alpha-quartz SiO2 (P3221), Al_Si center, charge +1, spin 1, about C2 symmetry, nucleus: O with 2 Si at 1.59 to 1.64 Å, 2.55 Å from the atom with the most spin, mean of 2 alike by HSE (remark: HSE06, which gave the structure, may spread the hole too far) -> isotropic ¹⁷O hyperfine coupling a -1.49 MHz, axial ¹⁷O hyperfine coupling b (A∥ = a + 2b) -5.90 MHz, quadrupole coupling eQVzz/h of ¹⁷O -4.98 MHz, field-gradient asymmetry η 0.42, net spin on the atom (in its Voronoi cell) 0.064 electrons, net s spin on the atom (in its PAW sphere) 0.001 electrons
monoclinic HfO2 (P21/c), Cu on Hf's site, charge +1, spin 1, about C1 symmetry, nucleus: O with 1 Cu at 1.84 Å and 2 Hf at 2.32 to 2.41 Å, with the most spin by DD-PBE0 on HSE06 geometries (remark: a lower, rearranged state exists; the ground state is unsure) -> isotropic ¹⁷O hyperfine coupling a -30.1 MHz, axial ¹⁷O hyperfine coupling b (A∥ = a + 2b) -62.3 MHz, quadrupole coupling eQVzz/h of ¹⁷O -12.1 MHz, net spin on the atom (in its Voronoi cell) 0.878 electrons